formula	symmetry	case	theory	remark	result
(110)-oriented Cl6 Cs2 Mn1 surface	No. 225	film 14.3 angstroms in thickness	DFT-HSE06	-	ionization energy 7.7 eV
Bi4 S1 Y5	No. 87	neutral vacant bismuth site ($\mathrm{Va_{Bi}}$), 30 atoms/cell	DFT (LDA)	-	density of electronic states g(E) within roughly 0.4 eV on either side of the Fermi level 0.368 states/eV per atom
Sn2Si5C	Pm	neutral C vacancy, 32-atom cell, from the pure elements	PET-OMat-S (machine-learned potential)	-	E$_{form}$ -4.0 eV
Ag1 Au1 S1	No. 11	neutral vacant sulfur site ($\mathrm{Va_{S}}$), pure-element reservoirs, 36-atom supercell	rev-vdW-DF2	doubtful: it includes the strain energy of another functional's geometry	E$_{form}$ 2.2 eV
(10-11)-oriented Ge7 Ta10 surface	No. 162	film 8.4 angstroms in thickness	DFT-PBEsol	-	γ$_{surf}$ 2.0 J m-2
Co2NiAgAl4	Cmmm	(100) surface, 15.1 Å film	DFT-HSE06	doubtful: it includes the strain energy of another functional's geometry	γ$_{surf}$ 1.8 J m-2
As1 Ga1 In2 P2	No. 8	-	r2SCAN+D3(BJ)-ATM	-	directionally averaged hole effective mass (harmonic mean) 0.155 m₀
Hf2ZrTiSe8	P2/m	sheet, 1 layer	r2SCAN+D3(BJ)	-	cleavage energy 0.4 J m-2